Simulation summary

Formula, Space group, Method, Strain ε of the best symmetry-retaining coincidence lattice with Fe(001) [%], Minimum matching area on Fe(001) within 2% lattice mismatch [Å²], Epitaxial strain on Fe(001) (best simple symmetry-preserving lattice match) [%], in-plane strain for the best simple epitaxial match to the iron (001) substrate [%]
NdMnSiH, "P4/nmm, tetragonal", r²SCAN, 0.1, 16, 0.1, 0.1